crystal, symmetry, theory, result
Sc3Te4, R-3m, r²SCAN+rVV10, theoretical density 5.37 g/cm^3; cohesive energy of the solid 4.59 eV/atom; density of states at the Fermi level 0.341 per eV per atom
CaNiGa3, I4mm, DFT (r2SCAN), theoretical density 5.71 g/cm^3; decomposition energy ΔE_d (compound minus competing phases) 52 meV per atom; cohesive energy of the solid 3.53 eV/atom; density of states at the Fermi level 0.44 per eV per atom
CuGa2TaN4, Pmn21, DFT (r2SCAN), theoretical density 7.61 g/cm^3; decomposition energy ΔE_d (compound minus competing phases) 175 meV per atom; cohesive energy of the solid 5.16 eV/atom
Sn3O2F2, Pbcn, r²SCAN+rVV10, theoretical density 5.85 g/cm^3; cohesive energy of the solid 4.40 eV/atom
Ba3NiScGeO4, P4/nmm, r²SCAN+rVV10, theoretical density 5.87 g/cm^3; decomposition energy ΔE_d (compound minus competing phases) 12 meV per atom; cohesive energy of the solid 5.69 eV/atom; density of states at the Fermi level 0.12 per eV per atom
Ca3Dy2Ge3O12, Ia-3d, DFT (r2SCAN), theoretical density 5.40 g/cm^3; decomposition energy ΔE_d (compound minus competing phases) -16 meV per atom
Hg3SeS2, Cc, r²SCAN+rVV10, theoretical density 7.73 g/cm^3; decomposition energy ΔE_d (compound minus competing phases) 38 meV per atom; cohesive energy of the solid 2.05 eV/atom
HfZr3O8, P-4m2, DFT (r2SCAN), theoretical density 5.63 g/cm^3; decomposition energy ΔE_d (compound minus competing phases) 45 meV per atom; cohesive energy of the solid 7.56 eV/atom
Mg3Ga10As12, P3m1, DFT (r2SCAN), theoretical density 4.83 g/cm^3; cohesive energy of the solid 3.20 eV/atom
Co2CuBeSi4, R-3m, DFT (r2SCAN), theoretical density 5.23 g/cm^3; decomposition energy ΔE_d (compound minus competing phases) 149 meV per atom; cohesive energy of the solid 4.66 eV/atom; density of states at the Fermi level 0.25 per eV per atom
MgNi4Zn5Ge2, Imma, r²SCAN+rVV10, theoretical density 7.71 g/cm^3; decomposition energy ΔE_d (compound minus competing phases) 23 meV per atom; cohesive energy of the solid 3.41 eV/atom; density of states at the Fermi level 0.32 per eV per atom
W7Tc2Si, P4/mmm, DFT (r2SCAN), theoretical density 16.54 g/cm^3; decomposition energy ΔE_d (compound minus competing phases) 21 meV per atom; cohesive energy of the solid 7.40 eV/atom; density of states at the Fermi level 0.40 per eV per atom